When orthorhombic SrPtAl2Si (Fmm2, No. 42) is calculated with DFT (r2SCAN), the volume per atom is 19.6 A^3/atom.

We ran r²SCAN+rVV10 on neutral interstitial Cu (Cu_i) in rhombohedral BaSrTe2 (R-3m, No. 166) (28-atom cell, from the pure elements) (remark: doubtful) and found that its formation energy is 1.71 eV.

When a Li dopant on a Sn site (Li_Sn) in hexagonal Ti2Sn (P6_3/mmc, No. 194) (1 in 12) is calculated with PET-OMat-S (machine-learned potential), the substitution energy E_sub is 1.88 eV.

We ran DFT-PBEsol on a (110) slab of CaScZnGa (about 7 Å thick, with La for the outermost Ca) and found that its average nearest-neighbor distance ⟨dNN⟩ is 2.914 Å, its distance between the outermost atomic planes is 5.455 Å and its substituent–host NN distance in the slab is 3.047 Å.